Calculated properties

Compound; Case; Method; Remark; Result
reaction CHCHCHCHCH* + O* → CHCHCHCHC* + OH* on the Ir(111) surface; -; rev-vdW-DF2; this method missed its lab check; energy barrier measured from the isolated adsorbed reactants 1.38 eV
the second intermediate in the aqueous cleavage of the B-N bond of B(NH2)(OH)-NHB(NH2)2 (a cluster model of boron nitride) by OH⁻; "3 further explicit waters, etchant at 1 mol/L, associative path; at this point: adduct"; ωB97M-V/SMD//B3LYP-D4; -; "Wiberg bond index (WBI) for the B-N bond to the departing group 0.53; IAO atomic charge at the B centre 0.82 e; net atomic charge of the leaving N from IAO population analysis -0.73 e"
low-density amorphous SiO2; reaction Si-O + H2O → Si-OH + H-O of one molecule with one Si-O bond, single reaction site picked for a low TS: breaking bond 1.63 Å, first shell of attacked Si 4 O, first shell of leaving O 2 Si, angle at leaving atom 125°; r2SCAN+rVV10; the glass is a bond-switching model; "ZPE(pre-reaction complex) − ZPE(free molecule) − ZPE(empty glass) 0.11 eV; ΔE_ZPE at the TS (vs. free gas + empty glass) -0.01 eV; zero-point vibrational energy correction to the reaction energy (isolated molecule and bare glass as reactants) 0.11 eV"
cubic diamond (C); H_C; r2SCAN with HSE06 band edges; "such peaks were too low in GaN; this method missed its lab check on levels"; luminescence band maximum for radiative capture of an electron by the defect with charge 0 2.63 eV